With HSE06, we obtain for Pb2MgF6 [P-3m1] a net spin moment of 0.0 μB per atom.

With PBE, we obtain for ScV2Ga4 [I4/mmm] a net spin moment of 0.0 μB per atom.

With optB86b-vdW, we obtain for POI$_{3}$ [C2] a net spin moment of 0.0 μB per atom.

With r2SCAN, we obtain for HfNiH [Cmcm] a net spin moment of 0.0 μB per atom.

Calculations on MnVO$_{3}$ [R$\bar{3}$] with PBE yield a net spin moment of 0.2 μB per atom.

With r2SCAN, we obtain for KCd$_{2}$IO$_{6}$ [R3] a net spin moment of 0.0 μB per atom.

With r2SCAN, we obtain for Gd4N3H2F [R3m] a net spin moment of 2.8 μB per atom.

With PBE, we obtain for LaVN$_{2}$ [P4/nmm] a net spin moment of 0.0 μB per atom.

Calculations on Li$_{2}$VF$_{5}$ [C2/c] with r2SCAN+U yield a net spin moment of 0.0 μB per atom.

With PBE, we obtain for Ba$_{2}$AuP$_{2}$ [C2/m] a net spin moment of 0.0 μB per atom.

Calculations on AgRuF$_{6}$ [R$\bar{3}$] with r2SCAN yield a net spin moment of 0.0 μB per atom.

Calculations on Eu$_{4}$Se$_{3}$F$_{4}$ [Amm2] with r2SCAN (remark: the magnetic order is undecided) yield a net spin moment of 0.0 μB per atom.

Calculations on CaRe$_{2}$O$_{8}$ [P$\bar{3}$m1] with optB86b-vdW yield a net spin moment of 0.0 μB per atom.

Calculations on BaBeSi$_{2}$Te$_{6}$ [C2] with HSEsol yield a net spin moment of 0.0 μB per atom.

Calculations on KCdSb [P$\bar{6}$m2] with HSEsol yield a net spin moment of 0.0 μB per atom.

Calculations on LaSBr [P6$_{3}$mc] with r2SCAN+D4 yield a net spin moment of 0.0 μB per atom.

Calculations on ZnBeO$_{2}$ [Pmc2$_{1}$] with PBE yield a net spin moment of 0.0 μB per atom.

Calculations on Ba$_{2}$InTaO$_{6}$ [Fm$\bar{3}$m] with PBE yield a net spin moment of 0.0 μB per atom.

Calculations on CoAlCr$_{2}$O$_{6}$ [R3] with PBE yield a net spin moment of 0.0 μB per atom.

Calculations on Mn$_{3}$AsS$_{2}$ [Cmcm] with r2SCAN yield a net spin moment of 0.0 μB per atom.

With HSEsol, we obtain for Na2ThS3 [Immm] a net spin moment of 0.0 μB per atom.

With HSEsol, we obtain for vacancy-ordered double perovskite Rb$_{2}$PdCl$_{6}$ [Fm$\bar{3}$m] a net spin moment of 0.0 μB per atom.

Calculations on LiAgFeF$_{6}$ [C2/c] with r2SCAN yield a net spin moment of 0.0 μB per atom.

Calculations on Ca$_{2}$Ag$_{3}$Zn$_{14}$ [R$\bar{3}$m] with r2SCAN yield a net spin moment of 0.0 μB per atom.